Calculated properties

LAK run on BaBi2 [Cmcm, No. 63] (remark: doubtful: it includes the strain energy of another functional's geometry) finished: E_f = -0.6 eV per atom
DFT (PBEsol) run on La2CoAlO6 [P4/mmm] (remark: doubtful: it includes the strain energy of another functional's geometry) finished: E_f = -2.9 eV per atom
r2SCAN+D3(BJ) run on AgCuF2 [P4/mmm, No. 123] (remark: doubtful: it includes the strain energy of another functional's geometry) finished: E_f = -1.0 eV per atom
SevenNet-l3i5 (machine-learned potential) run on AuAg2Sn [Ama2, No. 40] finished: E_f = 0.0 eV per atom
DFT (PBEsol) run on Ge2Sb2S5 [Cm, No. 8] finished: E_f = -0.2 eV per atom
DFT (r2SCAN) run on D022 titanium trialuminide finished: E_f = -0.4 eV per atom; vs measured: formation enthalpy = -142.3 kJ/mol, or -0.3687 eV/atom (γ)
DFT (r2SCAN) run on Ta2WTiSi4 [Pmm2, No. 25] finished: E_f = -0.2 eV per atom
DFT (PBE) run on Na6GeSe [P-6m2, No. 187] (remark: doubtful: it includes the strain energy of another functional's geometry) finished: E_f = -0.4 eV per atom